amorphous InGaZnO4, 12 non-hydroxyl O atoms (those within 4 Å of the defect) at interstitial H (charge -1; as a hydroxyl; nearest metals Ga at 2.7 Å, In at 2.8 Å, In at 2.8 Å, Zn at 2.9 Å and In at 2.9 Å) | r²SCAN (remark: not checked against measurements; a learned potential made the glass; it may ionize in a larger cell; metals trap two of the electrons, and in HSE06 such forms are almost never as stable as charge +1; without the cell's charged background, about 0.2 eV higher per unit of positive charge) | mean initial-state O 1s binding-energy shift (relative to the same atoms without the defect): -0.13 eV